crystal & system & functional & remark & result \\
\hline
amorphous In-Ga-Zn oxide (In:Ga:Zn = 1:1:2) & O atom (bonded to 1 In, 1 Ga and 1 Zn; 3.41 Å from the defect) at an O vacancy (charge +2; the missing O was bonded to 2 In and 2 Zn; nearest metals In at 2.0 Å, Zn at 2.4 Å, In at 2.5 Å, Zn at 3.2 Å and Zn at 3.3 Å) & HSE06 on r2SCAN geometries & such values missed their lab check; a learned potential made the glass; includes a lasting rearrangement of the glass & ¹⁷O C_Q 5.89 MHz \\
clean W(110) surface & surface W atom (bonded to H and 10 W, and to C and Pt of the adsorbate; 0.1 Å above the adsorbate-free surface's top heavy atom) beside reacted Pt(MeCp)Me3 (split into C8H13Pt (on W) and CH3 (on W)), surface coverage 0.88 nm⁻² & r2SCAN on r2SCAN+rVV10 geometries & other products may be lower & ground-state Bader charge of W 0.23 e; net Bader charge of the core-ionized tungsten atom, core-hole charge included -0.35 e \\
gaseous RuCl2(CO)4 & name: tetracarbonyldichlororuthenium & binary-encounter-Bethe (BEB) theory on Hartree-Fock orbitals with an ωB97M-V threshold & not checked against measurements; Hartree-Fock's electronic state may differ from DFT's & electron-impact total ionization cross section (TICS) at 10 eV 0.108 Å²; electron-impact total ionization cross section (TICS) at 12 eV 0.943 Å²; electron-impact total ionization cross section (TICS) at 15 eV 2.95 Å²; electron-impact total ionization cross section (TICS) at 20 eV 6.37 Å²; electron-impact total ionization cross section (TICS) at 30 eV 12.7 Å²; electron-impact total ionization cross section (TICS) at 50 eV 18.7 Å² \\
restructured a-SiO$_{2}$ with F after adsorption of 2.8 HF molecules per nm² & 1.45 nm² slab cell & r2SCAN+rVV10 & a rebuilt layer, which a real surface needn't reach; one patch of a glass that a learned potential made & mean Bader charge of added H bonded to 1 O 0.63 e; average H–O distance for added H with 1 bonded O neighbours 0.969 Å \\